Calculated properties

| compound | space group | method | result |
|---|---|---|---|
| MgHgSe2 | C2/m | DFT (LDA) | atomic volume 21.7 A^3/atom |
| Sc4Ru3Pd | I4_1/amd | DFT (LDA) | DOS within ~0.4 eV of EF 0.620 states/eV per atom |